Calculated properties

We ran SevenNet-0 (machine-learned potential) on Hf2SnAs3 in P-4m2 and found that its bulk modulus is 111 GPa.

When Sr3CaAu in Pm-3m is calculated with vdW-DF-cx, the density of states within about 0.2 eV of the Fermi level is 0.524 states/eV per atom, the shear modulus (Hill average) is 11.59 GPa, the Young's modulus (Hill average) is 30.41 GPa, the elastic constant C11 is 53.26 GPa, the elastic constant C12 is 13.85 GPa and the elastic constant C44 is 8.00 GPa.

We ran rev-vdW-DF2 on Ca2AuIn in P4/mmm and found that its formation energy is -0.66 eV per atom.

When La2LuScO6 in P21/c is calculated with HSE06 hybrid DFT, the volume is 14.0 Å³ per atom.

When TaSi in P-6m2 (on the lattice of TaAs) is calculated with GGA-PBEsol, the density of states within about 0.2 eV of the Fermi level is 1.097 states/eV per atom and the mean Fermi velocity is 2.904 10⁵ m/s.

Experimentally, unstrained Ir (fcc, Fm-3m) has an electron–phonon coupling constant of 0.35. When face-centered cubic iridium ([110] axis strained uniaxially by -0.8%) is calculated with r2SCAN meta-GGA, the electron-phonon coupling constant λ is 0.422 and the electrons' mean free path at 300 K is 8.765 nm.

When Hf3Ru2Pd in P4/mmm is calculated with r2SCAN meta-GGA, the volume is 17.3 Å³ per atom.

When GdSnN in P4/nmm (at 1 GPa) is calculated with mBEEF, the magnetic moment is 2.20 μB per atom.